First-principles data

## C14H24Si2 in C2/m
r²SCAN+D3(BJ) results
remark: doubtful: two programs disagree under rVV10
mean electron effective mass: 2.67 electron masses

## Sc3Ga2Al2N7 in R3m
GGA-PBEsol results
mean electron effective mass: 0.38 electron masses